Compound, Symmetry, Case, Functional, Energy difference ΔE with respect to the unstrained lattice [meV/atom], Average in-plane stress (tensile positive) [GPa]
Al4ZnMgO8, "F-43m, No. 216", +0.75% biaxial strain in the (001) plane, rigid-ion Morse (force field), 0.691, 1.566